amorphous In-Ga-Zn oxide (In:Ga:Zn = 3:1:1), O atom (of a hydroxyl; neighbours Zn at 2.11 Å (which has 4 O), In at 2.26 Å (6 O), In at 2.28 Å (5 O); H at 0.977 Å; 0.98 Å from the defect) at interstitial H (charge +1; as a hydroxyl; nearest metals In at 2.6 Å, In at 2.7 Å, Zn at 2.9 Å, In at 2.9 Å and In at 3.1 Å), 1 eV broadening, energy scale calibrated to ZnO's measured peak by r²SCAN with half a core hole (remark: not checked against measurements; a learned potential made the glass) -> peak cross-section of the O K-edge absorption (1st of 2 peaks) 1.13 Mb, peak cross-section of the O K-edge absorption (2nd of 2 peaks) 1.25 Mb
amorphous In-Ga-Zn oxide (In:Ga:Zn = 1:3:6), O atom (neighbours Ga at 1.89 Å (which has 4 O), Ga at 1.90 Å (4 O), Ga at 1.91 Å (4 O)), defect-free, quenched sample 4, 1 eV broadening, energy scale calibrated to ZnO's measured peak by LAK with a full core hole on r²SCAN geometries (remark: not checked against measurements; a learned potential made the glass) -> peak cross-section of the O K-edge absorption (the only peak) 1.23 Mb
amorphous InGaZnO_x (In/Ga/Zn molar ratio 1/3/2), O atom (neighbours Ga at 1.84 Å (which has 4 O), Ga at 1.86 Å (5 O), Zn at 1.91 Å (5 O)), defect-free, quenched sample 3, 1 eV broadening, energy scale calibrated to ZnO's measured peak by LAK with a full core hole on r²SCAN geometries (remark: not checked against measurements; a learned potential made the glass) -> peak cross-section of the O K-edge absorption (1st of 3 peaks) 0.94 Mb, peak cross-section of the O K-edge absorption (2nd of 3 peaks) 0.72 Mb, peak cross-section of the O K-edge absorption (3rd of 3 peaks) 0.38 Mb
amorphous InGaZnO4, O atom (of a hydroxyl; neighbours Ga at 1.89 Å (which has 4 O), Zn at 2.01 Å (5 O); H at 0.971 Å; 0.97 Å from the defect) at interstitial H (charge +1; as a hydroxyl; nearest metals Zn at 2.2 Å, Ga at 2.4 Å, In at 2.7 Å, Ga at 2.8 Å and In at 2.9 Å), 1 eV broadening, energy scale calibrated to ZnO's measured peak by LAK with a full core hole on r²SCAN geometries (remark: not checked against measurements; a learned potential made the glass) -> peak cross-section of the O K-edge absorption (1st of 2 peaks) 1.29 Mb, peak cross-section of the O K-edge absorption (2nd of 2 peaks) 0.40 Mb
amorphous oxide of In and Ga in the atomic ratio 3:1, O atom (neighbours Ga at 1.79 Å (which has 4 O), In at 2.08 Å (5 O), In at 2.12 Å (6 O)), defect-free, quenched sample 2, 1 eV broadening, energy scale calibrated to ZnO's measured peak by r²SCAN with a full core hole (remark: not checked against measurements; a learned potential made the glass) -> peak cross-section of the O K-edge absorption (1st of 4 peaks) 1.07 Mb, peak cross-section of the O K-edge absorption (2nd of 4 peaks) 0.81 Mb, peak cross-section of the O K-edge absorption (3rd of 4 peaks) 0.56 Mb, peak cross-section of the O K-edge absorption (4th of 4 peaks) 0.43 Mb
amorphous In-Ga-Zn oxide (In:Ga:Zn = 3:1:2), O atom (of a hydroxyl; neighbours Zn at 1.94 Å (which has 4 O), Zn at 2.11 Å (4 O), In at 2.30 Å (6 O); H at 0.975 Å; 0.98 Å from the defect) at interstitial H (charge +1; as a hydroxyl; nearest metals Zn at 2.3 Å, Zn at 2.5 Å, Zn at 2.5 Å, In at 2.6 Å and In at 2.7 Å), 1 eV broadening, energy scale calibrated to ZnO's measured peak by r²SCAN with half a core hole (remark: not checked against measurements; a learned potential made the glass) -> peak cross-section of the O K-edge absorption (1st of 3 peaks) 0.91 Mb, peak cross-section of the O K-edge absorption (2nd of 3 peaks) 1.30 Mb, peak cross-section of the O K-edge absorption (3rd of 3 peaks) 1.39 Mb
amorphous InGaZnO_x (In/Ga/Zn molar ratio 4/1/1), O atom (of a hydroxyl; neighbours In at 2.19 Å (which has 6 O), In at 2.20 Å (6 O); H at 0.983 Å; 0.98 Å from the defect) at interstitial H (charge +1; as a hydroxyl; nearest metals In at 2.4 Å, In at 2.8 Å, In at 2.8 Å, In at 2.9 Å and Ga at 3.0 Å), 1 eV broadening, energy scale calibrated to ZnO's measured peak by LAK with a full core hole on r²SCAN geometries (remark: not checked against measurements; a learned potential made the glass) -> peak cross-section of the O K-edge absorption (1st of 2 peaks) 0.81 Mb, peak cross-section of the O K-edge absorption (2nd of 2 peaks) 1.26 Mb
amorphous InGaZnO_x (In/Ga/Zn molar ratio 1/2/1), O atom (of a hydroxyl; neighbours Zn at 1.94 Å (which has 4 O), Ga at 1.96 Å (5 O), Zn at 2.23 Å (5 O); H at 0.978 Å; 0.98 Å from the defect) at interstitial H (charge +1; as a hydroxyl; nearest metals Ga at 2.3 Å, Zn at 2.4 Å, Ga at 2.5 Å, Zn at 2.7 Å and Ga at 2.9 Å), 1 eV broadening, energy scale calibrated to ZnO's measured peak by r²SCAN with half a core hole (remark: not checked against measurements; a learned potential made the glass) -> peak cross-section of the O K-edge absorption (1st of 2 peaks) 1.32 Mb, peak cross-section of the O K-edge absorption (2nd of 2 peaks) 0.72 Mb